Crystal  Space group  Case  Theory  Remark  Substitution energy [eV]
Sc₉Al₃O₂  P-3m1, No. 164  Sn_Al defect (site 1 of 2), 1/6 substitution  HSE06  doubtful: it includes the strain energy of another functional's geometry  -0.44
Ti2NbSn  P42/mmc  Ge substituting for Sn, 1 in 8  PET-OMat-S (machine-learned potential)  -  -0.35
hP12-WB2  P63/mmc  Fe substituting for W, 1 in 16  HSE06  -  1.05
HfTe  P4/nmm, No. 129  Mo_Hf defect, 1/16 substitution  LDA  doubtful: it includes the strain energy of another functional's geometry  2.08
Cu₂HfSe₂Te  P-1, No. 2  I_Se defect (next to 3 Cu and 1 Hf), 1/8 substitution  r2SCAN+D3(BJ)-ATM  -  1.04
Cr₂₃C₆  Fm-3m, No. 225  B_C defect, 1/6 substitution  PBEsol  -  -0.13
Zn₂Ga  I4/mmm, No. 139  Ge_Ga defect, 1/9 substitution  PBEsol  doubtful  0.46
K₂SrThSe₄  P2/m, No. 10  Ce_Th defect, 1/4 substitution  PBEsol  -  0.59
Sc₂InS₄  I4₁/amd, No. 141  O_S defect, 1/16 substitution  WC  doubtful: it includes the strain energy of another functional's geometry  -2.42
tungsten  -  Sb_W defect, 1/32 substitution  MACE-MPA-0 (machine-learned potential)  -  2.32
TaMn2Ga  Fm-3m  Nb substituting for Ta, 1 in 8  r²SCAN  -  -0.16
ordered ZnSnP₁.₅Sb₀.₅  C2, No. 5  Si_Sb defect, 1/4 substitution  r2SCAN+D3(BJ)-ATM  doubtful: it includes the strain energy of another functional's geometry  1.03